Computed values

With rev-vdW-DF2//r²SCAN+rVV10, we obtain for Ru(EtCp)2 adsorbed on a free monolayer of MoS2 (coverage 0.72 per nm², intact) (remark: not checked against measurements) an electronic adsorption energy ΔE_ads, exothermic negative of -0.71 eV.
With ωB97M-V//r²SCAN+rVV10, we obtain for the reaction La* + 3 Cl* + CO(g) → La vacancy + LaCl3(CO)(g) at a top La atom (originally bonded to 8 Cl) on LaCl3(10-10) surface (1.96 nm² cell) (remark: not checked against measurements) a ΔE_rxn per atom removed (overall reaction) of 4.96 eV.
With r²SCAN+rVV10//rev-vdW-DF2, we obtain for *CHCCHC → *CCHCC + *H over Ir(211) (remark: not checked against measurements) a ΔrE for separately adsorbed species of 0.03 eV.
Calculations on a C atom (in C5H2F6O2; bonded to 2 C and O) of reacted hexafluoroacetylacetone (enol) (inserted into a surface Si-Si bond) on dimerized Si(100) (2×1) fully covered by OH/H pairs, one per dimer, with the OH groups in line along one side of the row (coverage 0.85 per nm²) with PBEsol ΔSCF on r²SCAN+rVV10 geometries (remark: its lab check passed, but had no case like this; other products may be lower; less sure, as electrons probably drifted into a level that the hole pulls down) yield a C 1s binding energy (referenced to the vacuum level of the adsorbate-free surface, calibrated to one measured line) of 291.27 eV.
With transition-state theory on r²SCAN+rVV10, we obtain for the reaction [C4H9O3P]H* + HfCl4 → [C4H9O3P]HfCl3* + HCl at a full inhibitor layer of butylphosphonic acid (bound by BuPO3H2 + OH* → PC4H10O3* + H2O; 3.3 per nm²), less one molecule per cell, on a-HfO2 with an OH site density of 6.7 sites/nm² (1.19 nm² cell, gas at 10 Pa) (remark: not checked against measurements; one patch of a glass that a learned potential made; the reference layer relaxed to a lower form; with estimated vibrations) a log10 of the site-normalised net rate (s⁻¹) at 150 °C, parallel reactions not considered of 2.4, a log10 of the site-normalised net rate (s⁻¹) at 250 °C, parallel reactions not considered of 4.0 and a log10 of the site-normalised net rate (s⁻¹) at 350 °C, parallel reactions not considered of 4.1.
Calculations on B-doped wurtzite AlN with B on 4.17% of cation sites ((0001) film at +3% biaxial strain, one quasi-random Al46B2N48 cell, uniform polarization reversal through the layered hexagonal structure) with LDA (remark: not checked against measurements) yield an activation barrier for ferroelectric switching of 207.3 meV per formula unit and a total energy change on polarization reversal with the dopant configuration frozen of 0.0 meV per formula unit.
With PBEsol on HSE06 geometries, we obtain for the model's only O atom bonded to one Ga, one Hf, one In and one Zn in the amorphous InGa3Zn2O8 in a stack of amorphous HfO2 on amorphous InGa3Zn2O8 (remark: atoms' shifts narrowly missed their lab check; one small model of the interface) an initial-state O 1s binding energy minus the mean value inside amorphous InGa3Zn2O8 of -0.49 eV.
With r²SCAN+rVV10, we obtain for the etch step (*O)2(*S)SiF + HF(g) + NH3(g) → (*O)(*S)SiF2 + *OH + NH3(g) (HF breaking the Si-O back bond, with NH3 as the proton's relay; S in place of one of the site's O neighbours) on α-cristobalite SiO2(101) with 4.9 single silanols per nm² (1.63 nm² cell) a new Si–F bond length in the product of 1.59 Å and a new O–H bond length in the product of 0.96 Å.
With PBE0-D3(BJ), we obtain for the gas-phase reaction Sn(EtCp)2 → Sn(EtCp) + EtCp (remark: not checked against measurements) a bond-breaking enthalpy at 298 K of 257.7 kJ mol⁻¹ and a ΔS_rxn at 298 K and 1 bar of 205 J/(mol K).
With a collision-limit estimate on CCSD(T)//PBE0-D3(BJ), we obtain for the gas-phase reaction [Cu(OMe)]2 → 2 Cu(OMe) (remark: not checked against measurements; a large T1 diagnostic) a log10 of the upper-bound first-order rate constant (s⁻¹) in the high-pressure limit at 200 °C of -6.9, a log10 of the upper-bound first-order rate constant (s⁻¹) in the high-pressure limit at 300 °C of -2.6 and a log10 of the upper-bound first-order rate constant (s⁻¹) in the high-pressure limit at 400 °C of 0.4.
Calculations on the aqueous cleavage of the Si-O bond of Si(CH2Cl)(OH)2-OSiH3 (a cluster model of a low-k film or a silane's monolayer) by water (helped by H3PO4) (3 further explicit waters, etchant at 1 mol/L, associative path) with LC-ωPBE-D3(BJ)/SMD//B3LYP-D4 (remark: this method missed its lab check) yield a ΔG of the reactant complex vs. separated reactants (25 °C) of 15.3 kJ mol⁻¹, a relative Gibbs energy of the intermediate adduct (25 °C, separated reactants taken as zero) of 88.2 kJ mol⁻¹ and a ΔG of the product complex vs. separated reactants (25 °C) of 33.2 kJ mol⁻¹.
Calculations on As on N's site in BN in F-43m (charge +2, no free-carrier scattering, 1e20 defects/cm³) with r²SCAN + T-matrix and Boltzmann transport (remark: this method missed its lab check on dopants that give free carriers; the defect's scattering is probably a little low; rough, as its electronic state depends on the k-points; the force constants are rough) yield a κ_lat at 300 K with boundary scattering (L = 20 nm) of 47.2 W m⁻¹ K⁻¹, a κ_lat at 300 K with boundary scattering (L = 100 nm) of 94.0 W m⁻¹ K⁻¹ and a κ_lat at 300 K with boundary scattering (L = 1000 nm) of 142 W m⁻¹ K⁻¹.
Calculations on alpha-Ta ((001) top surface, current along [100], single crystal with fully diffuse surfaces) with r²SCAN + a Boltzmann size-effect model yield a resistivity at 295 K for a film thickness of 5 nm of 18.6 μΩ·cm, a resistivity at 295 K for a film thickness of 10 nm of 16.1 μΩ·cm and a resistivity at 295 K for a film thickness of 20 nm of 15.0 μΩ·cm.
With B2GP-PLYP-D3(BJ)//ωB97X-D3(BJ), we obtain for dissociative ionization of gaseous CH3CHF by electron impact to give CHF + CH3⁺ + 2 e⁻ (parent molecule: 1-fluoroethyl radical) (remark: not checked against measurements) a thermochemical onset at 0 K of 13.61 eV.
With ωB97M-V//ωB97X-D3(BJ), we obtain for gaseous SiCl(OEt) (name: chloro(ethoxo)silicon) a spin degeneracy of the electronic ground state of 1.
With ωB97X-D3(BJ), we obtain for gaseous Ir(C2H4)⁺ (triplet, cation of: (ethylene)iridium) a Hirshfeld charge on Ir of 0.69 e, a net charge on the bound ethylene molecule from Hirshfeld population analysis of 0.31 e, a Hirshfeld Nα − Nβ for the Ir atom of 1.95 and a Hirshfeld spin population on the ethylene ligand of 0.06.